Simulation summary

transition-state theory on r2SCAN+rVV10 gives the reaction MoO2Cl2 → MoO2Cl* + Cl* at a full inhibitor layer of trimethoxy(phenyl)silane (bound by SiPh(OMe)3 → SiC9H13O3* + ½ H2; 1.3 per nm²), less one molecule per cell, on Mo (110), bare (1.54 nm² cell, gas at 10 Pa) (remark: not checked against measurements; an upper limit; with estimated vibrations) a base-10 logarithm of the reactive sticking coefficient, 400 °C of 0.0.